Computed values

1T-SnS2 (monolayer, free-standing), defect: Au adatom was studied in HSE06 (remark: such sites, shapes and spins missed their lab check), where its Au height above the top atomic layer in charge state +1 equals 0.54 angstrom, its Q_B(Au) at q = +1 equals 0.11 e, its total spin magnetisation (q = 0) equals 1 Bohr magnetons, its shortest Au–S interatomic distance at charge 0 equals 2.30 angstrom, its Au height above the top atomic layer in charge state 0 equals 0.57 angstrom and its Q_B(Au) at q = 0 equals 0.09 e.
An O atom (bonded to 2 Ga and 1 Zn; 2.88 Å from the defect) at an O vacancy holding two H (charge 0; as two H on metals; the missing O was bonded to 2 Ga and 1 Zn; nearest metals Ga at 1.7 Å, Ga at 1.9 Å, Zn at 2.0 Å, Zn at 3.8 Å and In at 3.9 Å) in amorphous InGaZnO4 was studied in LAK on r²SCAN geometries (remark: such values missed their lab check; a learned potential made the glass), where its electric quadrupole coupling constant C_Q of the O-17 nucleus equals 4.50 MHz.